{"formula": "perovskite SrTiO3 with 1 Hf for Ti in 4 formula units", "case": "(001) film clamped to the lattice of SrVO3, space group P4, pseudocubic axes a ≤ b", "xc": "DFT-LDA", "remark": "the same calculation in PBEsol on the r2SCAN+rVV10 structure missed its lab check; for one orientation of the dopants", "high-frequency dielectric constant along a": 5.72, "high-frequency relative permittivity ε∞ in the b direction": 5.72, "optical-frequency dielectric constant for E ∥ c": 5.37}
{"formula": "GdScO3 with the perovskite structure", "case": "stress-free Pnma crystal, a ≤ b ≤ c along the pseudocubic cell edges", "xc": "PBEsol on r²SCAN+rVV10 geometries", "remark": "this method missed its lab check", "high-frequency dielectric constant along a": 4.67, "high-frequency relative permittivity ε∞ in the b direction": 4.93, "optical-frequency dielectric constant for E ∥ c": 4.93}
{"formula": "perovskite-type BaTiO3 in which tin replaces 1 of the titanium atoms in 8 formula units", "case": "fully relaxed, R3m, pseudocubic setting, a ≤ b ≤ c", "xc": "DFT-LDA", "remark": "the same calculation in PBEsol on the r2SCAN+rVV10 structure missed its lab check", "high-frequency dielectric constant along a": 5.90, "high-frequency relative permittivity ε∞ in the b direction": 5.90, "optical-frequency dielectric constant for E ∥ c": 5.90}
{"formula": "Er-doped rutile TiO2 with 1 Er replacing Ti and 1 interstitial H per 8 formula units", "case": "lowest in energy of the arrangements tried, relaxed to σij = 0, P1 space group, indexed on the ideal rutile cell with a ≤ b", "xc": "DFT (PBEsol)", "remark": "the same calculation in PBEsol on the r2SCAN+rVV10 structure missed its lab check", "high-frequency dielectric constant along a": 6.19, "high-frequency relative permittivity ε∞ in the b direction": 6.25, "optical-frequency dielectric constant for E ∥ c": 7.06}